Simulation summary

Si (#227), As on an interstitial site at the 90° Lomer dislocation, Burgers vector 1/2⟨110⟩, line along ⟨110⟩, glide plane (001), core structure: 5/7 ring, one defect per 15.4 Å of line by HSE06 on r2SCAN geometries (remark: the same calculation in r2SCAN missed its lab check; the crystal between the cell's cores is strongly sheared) -> defect–dislocation binding energy at midgap EF, q = -1 at the core and q = 0 in the bulk, positive for attraction 3.10 eV, dislocation binding energy of the defect with charge 0, positive if attractive 3.00 eV, dislocation binding energy of the defect with charge -1, positive if attractive 3.33 eV
SiC (#186), substitutional Ti on the Si site at a pure-edge threading dislocation (b = a), 4H crystal, dislocation running along [0001], b = 1/3⟨11-20⟩, plane of glide (11̄00), energetically preferred core of those found, line coverage of one defect per 10.1 Å by HSE06 on r2SCAN geometries (remark: the same calculation in r2SCAN missed its lab check in Si; may not be converged with the cell's size; a better reconstructed core would probably bind less) -> dislocation binding energy of the defect with charge 0, positive if attractive 2.60 eV